ωB97M-V//r²SCAN+rVV10 gives the etch step (*Si)2Si(OH)2 + H2O(g) → (*Si)Si(OH)3 + *SiH (H2O breaking the Si-Si back bond; once the site has reacted with 1 H2O) on dimer-reconstructed Si(100)-(2×1) surface with each dimer atom capped by one H (lateral cell area of 1.18 nm²) (remark: r2SCAN+rVV10 missed its lab check on barriers) an activation energy from the adsorbed state of 1.41 eV, an ETS − E_separated reactants of 0.94 eV and a reverse barrier of 1.93 eV.

rev-vdW-DF2//r²SCAN+rVV10 gives the reaction O-H* + MoCp2H2 → O-MoH(C5H5)2* + H2 (MoCp2H2 = bis(cyclopentadienyl)dihydridomolybdenum) on methylated a-SiO₂ (SiOCH model) with 2.8 Si-CH₃ and 1.4 OH per nm² (lateral cell area: 1.45 nm²) (remark: r2SCAN+rVV10 missed its lab check on barriers; one patch of a glass that a learned potential made; the slab may have a lower form) an activation barrier from the adsorbed state of 1.84 eV and an energy of the transition state with respect to the separated reactants of 1.04 eV.

HSE06-D3(BJ)//r²SCAN+rVV10 gives the reaction N-H* + Ru(PhEt)(Et-chd) → N-Ru(PhEt)(Et-chd·H)* (Ru(PhEt)(Et-chd) = (1-ethyl-1,4-cyclohexadiene)(ethylbenzene)ruthenium) on a-Si₃N₄ with an areal density of 4.3 per nm² for NH₂ and 4.3 per nm² for NH (lateral cell area: 1.16 nm²) (remark: r2SCAN+rVV10 missed its lab check on barriers; a lower path may exist; crowded by its periodic images; its edge-sharing tetrahedra may be unusually reactive; one patch of a glass that a learned potential made; the slab has a lower form) an activation barrier from the adsorbed state of 2.04 eV.

RPBE//r²SCAN+rVV10 predicts that the etch step Cl2(g) → Cl (on the site's neighbour Ge and the site's own Ge) + Cl (on the site's own Ge), with the surface's Ge-Ge parted (the first reaction of Cl2 near the Ge-Si back bond of (*Ge)(*Si)GeCl2; once the site has reacted with 1 Cl2) on (2×1) Si₀.₅Ge₀.₅(100) with one chlorine atom chemisorbed on each atom of the surface dimers (at a site with one Ge that starts bonded to Cl at 2.18, Cl at 2.27, Si at 2.44 and Ge at 2.52 Å, 1.22 nm² cell) (remark: r2SCAN+rVV10 missed its lab check on barriers; another bond may react more easily; includes the strain of a crowded layer; one random arrangement of the alloy) has an activation energy from the adsorbed state of 1.19 eV, an energy of the transition state with respect to the infinitely separated reactants of 1.30 eV, a reverse barrier of 1.85 eV and an overall energy barrier (largest rise from any state to a later one) of 1.30 eV.